Simulation summary

formula	symmetry	system	functional	remark	result
Pd-Pt-Cu compound Pd₃Pt₃Cu₄	P2/c, monoclinic	m/n superlattice, m = 2, n = 2	DFT (r2SCAN)	doubtful: the k-mesh, or the interpolation on it, may be too coarse	N(E) within ~0.4 eV of E_F 0.785 states/eV per atom
A-type cerium(III) oxide	-	-	DFT (r2SCAN)	-	N(E) within ~0.4 eV of E_F 1.123 states/eV per atom; spin polarization near the Fermi level 97.80 %; maximum spin magnetic moment on a single atom 0.946 μ_B
hafnium iridium silicide HfIrSi	Pnma, orthorhombic	-	vdW-DF3-opt2	-	N(E) within ~0.4 eV of E_F 0.516 states/eV per atom
Pt2Mo-type MoNi₂	-	-	DFT (LDA)	-	N(E) within ~0.4 eV of E_F 0.714 states/eV per atom
Ba-Hg-Ga compound Ba₄Hg₃Ga	Pmm2, orthorhombic	-	DFT-PBEsol	-	N(E) within ~0.4 eV of E_F 0.858 states/eV per atom
Hf2InC	R-3m	-	DFT (r2SCAN)	-	N(E) within ~0.4 eV of E_F 0.245 states/eV per atom
platinum palladium silicide PtPdSi	P4/nmm, tetragonal	-	DFT (LDA)	-	N(E) within ~0.4 eV of E_F 0.227 states/eV per atom
hafnium zinc nitride Hf₂ZnN	R-3m, rhombohedral	-	SCAN	-	N(E) within ~0.4 eV of E_F 0.370 states/eV per atom